First-principles data

When the (11-20) surface of SrSbAsO6 in P312 (5.1 Å film) is calculated with SCAN+rVV10, the ionization energy is 6.63 eV.
When a (100) slab of ordered BeSn0.5Ge0.5P2 in I-4, tetragonal (13.2 Å film) is calculated with vdW-DF2 (remark: doubtful: the cells may differ in a second way, such as a distortion that only some of them made, so their differences needn't come from the stated change), the ionization energy is 5.37 eV.
When the (10-10) surface of SrNiO3 in P63mc (18.5 Å film) is calculated with PBEsol, the ionization energy is 4.14 eV.
When a nanosheet of AgP2VS6 in P2/c, monoclinic (1 layer) is calculated with r2SCAN+D3(BJ) (remark: not the ground state), the ionization energy is 6.11 eV.